- β-silicon nitride, Zr_Si defect: r2SCAN (remark: this charge state isn't settled) closest zirconium–nitrogen distance, charge state +1 1.98 Å, distance of the Zr atom from the lattice site, charge +1 0.17 Å
- boron nitride [F-43m, no. 216], Zr_B defect: DD-RSH-CAM closest zirconium–nitrogen distance, charge state +1 1.89 Å, distance of the Zr atom from the lattice site, charge +1 0.04 Å, closest zirconium–nitrogen distance, charge state 0 1.88 Å, distance of the Zr atom from the lattice site, charge 0 0.17 Å